Simulation summary

According to r²SCAN, Mg2SnSiO6 (space group R3) has an atomic volume of 10 A^3/atom.
At the RPBE level, a nanosheet of WSSe shows a calculated smallest direct gap of 1.644 eV.
At the GGA-PBE level, ordered Hf0.5Zr0.5O2 (space group No. 115) (remark: doubtful) shows a min. optical phonon freq. at Γ (imag. as negative) of 67.17 cm-1.
According to r²SCAN, palladium cobalt germanide (Pd5CoGe3) (space group No. 38) has a formation energy of -0.4 eV atom⁻¹.
According to PET-OMat-S (machine-learned potential), FeCo3 intermetallic (space group No. 221) has a bulk modulus K of 183 GPa.
At the DFT-LDA level, hafnium indium nitride (Hf5InN6) (space group No. 12) shows an average DOS within approximately ±0.4 eV of the Fermi level of 0.249 states/eV per atom.
At the r²SCAN level, ordered Ge0.875Sn0.125 (space group No. 146) (remark: doubtful: it includes the strain energy of another functional's geometry) shows a formation energy of 0.2 eV atom⁻¹.
According to r2SCAN0, ZrCoBi (space group F-43m) (-1% uniaxial strain along [001]) has a calculated band gap of 2.0 eV.
At the GGA-PBEsol level, a nanosheet of lead zirconium bromide (PbZrBr6) (biaxially strained in plane by +1.5%) shows a calculated band gap of 2.8 eV.
According to GW (G₀W₀@PBE), B4 zinc oxide has a calculated band gap of 2.0 eV. Measurements on it find a band gap of 3.2 eV (wurtzite).
At the GLLB-SC level, Cs2SnICl5 (space group No. 107) (ε_biax = +3% in the (100) plane) shows a calculated smallest direct gap of 3.434 eV.
At the GGA-PBE level, potassium scandium tin oxide (KScSn2O6) (space group No. 25) (ε_biax = +0.75% in the (010) plane) shows a me* of 0.29 m_e.
At the PBE+D3(BJ) level, HfSeTe (space group P-6m2) (on the lattice of MoSeTe) shows an average DOS within approximately ±0.2 eV of the Fermi level of 0.673 states/eV per atom.
At the mBJ level, ordered Hg0.5Zn0.5S0.5Se0.5 (space group No. 156) shows a calculated band gap of 1.0 eV.
At the PET-MAD-S 1.6 (machine-learned potential) level, Cs2NaBiF6 (space group P4/mmm) shows a bulk modulus K of 36 GPa.
According to GGA-PBE, Sb2S2Te (space group I4/mmm) (at 2 GPa) (remark: doubtful) has an average DOS within approximately ±0.2 eV of the Fermi level of 0.117 states/eV per atom.
At the GGA-PBE level, palladium chromium oxide (PdCrO2) (space group No. 12) (ε = +3% along [010], all other strain components zero) shows a mean nearest-neighbour (NN) spacing of 1.998 Å, a shortest center-to-vertex distance in the Cr coordination polyhedron of 1.985 Å and a maximum first-shell bond length around chromium of 2.005 Å.
According to PBE+D3(BJ), Sn3Se4Te2 (space group No. 164) (ε_biax = +2% in the (0001) plane) has an E_strained − E_unstrained of 4.668 meV atom⁻¹ and a mean in-plane stress σ∥ (positive = tensile) of 1.179 GPa.
According to GGA-PBE, half-Heusler MgAuSn (space group No. 216) has an elastic stiffness coefficient c44 of 30.91 GPa, a Poisson's ratio (Hill) of 0.324, a polycrystalline longitudinal elastic wave velocity vl of 3.553 km/s, a transverse wave speed cT in a polycrystalline solid of 1.812 km/s and a Debye temperature derived from elastic moduli of 212.5 K.
At the HSE06@PBE level, a nanosheet of WSeTe (remark: doubtful) shows an electron affinity χ of 2.9 eV.
At the SevenNet-0 (machine-learned potential) level, platinum palladium silicide (Pt3PdSi4) (space group No. 6) shows a formation energy of -0.6 eV atom⁻¹.
At the r²SCAN level, ordered Ta0.5Nb0.5C (space group No. 187) shows an atomic volume of 13 A^3/atom.
At the GGA-PBEsol level, BaFe2TiO6 (space group R3) (+1% uniaxial strain along [0001]) shows an atomic volume of 12 A^3/atom.
According to GGA-PBE, zinc indium oxide (Zn3In2O6) (space group No. 160) has a me* of 0.16 m_e.
At the GGA-PBEsol level, Heusler Co2MnGa (space group No. 225) (+1.5% uniaxial strain parallel to [110]) shows a ρ of 8.957 g/cc, a mean nearest-neighbour (NN) spacing of 2.435 Å, a shortest center-to-vertex distance in the Co coordination polyhedron of 2.434 Å, a maximum first-shell bond length around cobalt of 2.455 Å and a ⟨ε⊥⟩ of -0.439 %.
According to PBE0@PBE, a nanosheet of LuTlAsCl has a calculated smallest direct gap of 4.002 eV.
According to PBE+D3(BJ), AlB2P2Sb (space group No. 156) (at 10 GPa) (remark: without LO-TO splitting) has a maximum zone-center phonon frequency (no LO-TO splitting) of 783 cm-1.
At the r²SCAN level, lithium cobalt rhenium oxide (LiCoRe2O8) (space group No. 15) shows a total magnetic moment per atom of 0.2 Bohr magnetons per atom.
According to GGA-PBE, a nanosheet of PdTa2S3Se3 (uniaxial strain εyy = +4.8%, y in-plane and ⊥ shortest lattice vector) has an in-plane transverse strain of -0.682 %.
At the GFN1-xTB (tight binding) level, titanium niobium vanadium nitride (Ti2NbVN4) (space group No. 12) (ε_biax = +0.8% in the (100) plane) shows an E_strained − E_unstrained of 1.507 meV atom⁻¹ and a mean in-plane stress σ∥ (positive = tensile) of 3.340 GPa.
According to revPBE+D3, a nanosheet of arsenic trisulfide (lattice parameters set to As2Se3 values) has an electron affinity χ of 5.1 eV.
At the DFT-LDA level, ordered Sb2Se0.5Te2.5 (space group No. 1) (ε_biax = -0.5% in the (010) plane) shows an atomic volume of 30 A^3/atom.